| formula | space group | system | method | avg. E$_{bind}$ per Li atom [eV] | average voltage for full Li extraction [V] | ΔV/V$_0$ on Li insertion (V$_0$ = volume of the Li-free host) [%] | energy above competing phases after complete Li removal [meV per atom] | theoretical E$_g$ (Li fully extracted) [eV] |
|---|---|---|---|---|---|---|---|---|
| CoLi$_2$O$_{12}$P$_4$ | Pnma | element: Li | HSE06 | 5.44 | 5.44 | 1.9 | 104 | 2.60 |
| Li$_2$NiO$_{12}$P$_4$ | P$\bar{1}$ | element: Li | HSE06 | 5.90 | 5.90 | 12.7 | 141 | 2.58 |